Compound; Space group; Case; Functional; Remark; Result
reaction NiCp2(g) + 25/2 O2(g) → Ni(s) + 10 CO2(g) + 5 H2O(g); -; -; RPBE//rev-vdW-DF2; this method missed its lab check, putting depositions too far uphill; "electronic reaction energy -52.78 eV; reaction free energy with each gas at 1 bar (200 °C) -53.03 eV; reaction free energy with each gas at 1 bar (300 °C) -53.17 eV; reaction free energy with each gas at 1 bar (400 °C) -53.31 eV"
surface reaction COOH* → CO* + OH* on η2 CuAl(001) (Al/Cu termination, b < c < a setting); -; -; harmonic transition-state theory on rev-vdW-DF2; this method missed its lab check on barriers; "log10 of the forward rate constant in s⁻¹ (200 °C) 7.2; log10 of the forward rate constant in s⁻¹ (300 °C) 8.3; log10 of the forward rate constant in s⁻¹ (400 °C) 9.0; log10 of the backward rate constant in s⁻¹ (300 °C, per site at unit coverages) 4.7"
aqueous acid hydrolysis with H₃O⁺ of the Al–O bond of Al(OH)₂(H₂O)–OSi(OH)₃ (cluster model of Al silicate); -; 3 further explicit waters, etchant at 1 mol/L, hydrolysis; ωB97M-V/C-PCM//B3LYP-D4; "this method missed its lab check; includes the metal's uptake of water; the metal may hold too few waters; forms with a further bridge, which can be much lower, were left out"; "Gibbs energy of the reactant complex relative to the separated reactants (25 °C) -38.5 kJ/mol; Gibbs energy of the product complex relative to the separated reactants (25 °C) -4.0 kJ/mol"
HfZrO4; Pc; Sc on Hf's site next to interstitial H, net spin 0 μB at charge 0 and 1 μB at charge -1; DD-r2SCAN; "one charge is never the lowest (negative U); such values missed their lab check"; "relaxation energy (charge 0, from the geometry of charge -1) 1.22 eV; Huang Rhys factor (charge 0, from the geometry of charge -1) 23; effective phonon energy (charge 0, along the 0/-1 configuration coordinate) 48 meV; effective phonon energy (charge -1, along the 0/-1 configuration coordinate) 45 meV"
bare Mo(110); -; "surface Mo atom (bonded to 10 Mo, and to F of the adsorbate; 0.1 Å above the adsorbate-free surface's top heavy atom) beside reacted SiMe3F (split into C2H6FSi (on Mo) and CH3 (on Mo)), coverage 0.89 per nm²"; RPBE ΔSCF on r2SCAN+rVV10 geometries; "its lab check passed, but had no case like this; other products may be lower"; "core-level Mo 3d5/2 binding energy (from the Fermi level, calibrated to one measured line) 227.84 eV; core-level Mo 3d5/2 binding-energy shift (relative to the substrate's own line) -0.06 eV"
a-ZrO₂/a-SiO₂ stack; -; "O atom (bonded to 3 Zr at 1.97 to 2.17 Å; 3.3 Å from the defect's centre; 1.5 Å into the amorphous ZrO2 from the interface) at an O vacancy (charge 0; 2.8 Å into the amorphous ZrO2 from the interface) in a stack"; DFT-HSE06; "one small model of the interface; includes a wider rearrangement of the stack; atoms move off their sites"; intrinsic-atomic-orbital (IAO) charge of O (ground state) -0.79 e
germanium; -; Va(Ge)-Liᵢ associate, net spin 1 μB at charge -2 and 0 μB at charge -3; DFT-r2SCAN; "less sure for a partly filled level; the carrier changes its orbital on the way; depends on the cell's size; such barriers missed their lab check, and real ones can be far lower"; "classical capture barrier from the configuration-coordinate curves (electron capture at charge -2) 0.00 eV; Marcus capture barrier (electron capture at charge -2) 0.01 eV; Marcus capture barrier (hole capture at charge -3) 0.84 eV"
2H-tungsten(IV) sulfide; #194; C(S)-C(S) associate, 2H polytype, at the measured lattice, charge 0, D3h symmetry, local vibrational mode: the 4th highest of 5, shared by the defect's C and C; DFT-r2SCAN; -; isotope shift of the harmonic wavenumber (¹³C in place of ¹²C at both of the defect's C) -19.1 cm-1
silicon cluster Si(SiH₃)F₂-H: Si-H cleavage by aqueous HF with H₃O⁺; -; 3 further explicit waters, etchant at 1 mol/L, its parts already together, associative path; r2SCAN-D4/SMD//B3LYP-D4; this method missed its lab check; "Gibbs energy barrier at 25 °C (largest rise from the reactants or any minimum reached first) 49.6 kJ/mol; log10 of the Eyring rate per bond in s⁻¹ (25 °C, 1 mol/L of preassociated etchant) 4.1"
monoclinic P21/c ZrO₂ co-doped with Mg (3.12%) and W (3.12%) on the cation sublattice; -; stress-free, one quasi-random Zr30MgWO64 cell; r2SCAN+rVV10; not checked against measurements; energy relative to the polar Pca21 phase -32.9 meV per formula unit
(2×2)-O_hcp/Ru(0001) at θ_O = 0.25; -; Ru atom (bonded to H and 5 C, and to O and 3 Ru of the surface) of intact adsorbed (benzene)(1,3-cyclohexadiene)ruthenium, coverage 0.99 per nm²; r2SCAN+rVV10; "partly dissociated, with a bond stretched by over 18%; at best metastable, as a reacted form is lower"; "bond length Ru-H 1.91 Å; shortest bond length Ru-C 2.12 Å; longest bond length Ru-C 2.35 Å; bond length Ru-O (to the surface) 2.38 Å; shortest bond length Ru-Ru (to the surface) 2.56 Å; longest bond length Ru-Ru (to the surface) 2.94 Å"
surface-fluorinated monoclinic HfO₂(001) bearing 7.6 bridging fluorine atoms per square nanometer; -; "C atom (bonded to 3 H and C; one of 2 alike) of intact adsorbed acetylacetone (enol), coverage 0.95 per nm²"; PBEsol ΔSCF on r2SCAN+rVV10 geometries; "not checked against measurements; one of several forms of this termination; the surface is metastable, as it has a lower form"; core-level C 1s binding-energy shift (relative to C bonded to 3 H and C in gaseous Hacac, a mean over 2 such atoms) 0.06 eV
the reaction WI2* → WI* + I* on W(110); -; -; harmonic transition-state theory on rev-vdW-DF2; "this method missed its lab check on barriers; a bond is so stretched that an adsorbate may be little more than its pieces; the barrier may be too low, as DFT didn't follow the whole path"; "log10 of the forward rate constant in s⁻¹ (200 °C) 10.4; log10 of the forward rate constant in s⁻¹ (300 °C) 10.9; log10 of the forward rate constant in s⁻¹ (400 °C) 11.2"
gaseous BH2(NiPr2); -; name: (diisopropylamino)borane; ωB97X-D3(BJ); -; "B-H distance (center to ligand) 1.201 Å; B-N distance 1.387 Å; H-B-H angle 121 degrees; smallest H-B-N angle 119 degrees; largest H-B-N angle 120 degrees"
amorphous Ga-Zn mixed oxide with a molar Ga-to-Zn ratio of 1:5; -; O atom (neighbours Ga at 1.80 Å (which has 4 O), Zn at 1.89 Å (4 O), Zn at 1.90 Å (4 O)), defect-free, quenched sample 3, 1 eV broadening, energy scale calibrated to ZnO's measured peak; r2SCAN with half a core hole; "such values missed their lab check; a learned potential made the glass"; "onset of the O K-edge absorption (where the cross-section reaches 0.25 Mb) 532.50 eV; centroid of the O K-edge absorption (over 528 to 548 eV) 539.20 eV; peak energy of the O K-edge absorption (1st of 2 peaks) 537.1 eV; peak energy of the O K-edge absorption (2nd of 2 peaks) 544.9 eV"
interstitial H in amorphous In-Sn oxide (In:Sn = 1:1); -; Fermi level at the conduction band minimum, against ½H2; HISS; "a learned potential made the glass; not checked against measurements; some of its traps are shallow in r2SCAN, and may ionise in a larger cell"; standard deviation over sites of the formation energy (charge -1) 0.49 eV